Formula; Case; Theory; Remark; Result
orthorhombic LaInO₃(110) covered by trigonal MgBe₂N₂(0001); -; r2SCAN+rVV10; -; "interfacial work of separation 0.94 J m⁻²; shortest nearest-neighbour distance across the interface 1.65 angstrom; interface dipole barrier 0.15 eV"
Pd dopant on the interfacial Ni site of the NiSi(101)/Si(111) contact; 1.95×10¹⁴/cm²; r2SCAN; "a nearly equal site gives another shift; an idealized interface; this method failed its lab check"; "interstitial energy in the silicon interior with respect to the main interface site 1.73 eV; interstitial site energy at the interface, referenced to the main interface site -0.03 eV; energy difference ΔE (Ni site in the 2nd NiSi atomic plane minus main interfacial site) 0.00 eV; site energy when replacing nickel in the interior of NiSi, with the main interface site taken as zero 0.17 eV"